Calculated properties

r²SCAN+rVV10 predicts that a-Al₀.₃₅Si₀.₂₆Mg₀.₂₃B₀.₁₆OxNy (N/(N+O) = 0.47) (remark: a learned potential made the glass) has an average distance between bonded atoms of 1.823 angstrom and a formation energy of -2.09 eV per atom.
r²SCAN+rVV10 gives a-B₀.₆₆Ba₀.₃₄O₁.₃₃ (remark: a learned potential made the glass) an average distance between bonded atoms of 2.211 angstrom and a formation energy of -2.83 eV per atom.
r²SCAN+rVV10 gives a-B₀.₆₇Zn₀.₃₃O₁.₃₃₅ (remark: a learned potential made the glass) an average distance between bonded atoms of 1.627 angstrom and a formation energy of -2.25 eV per atom.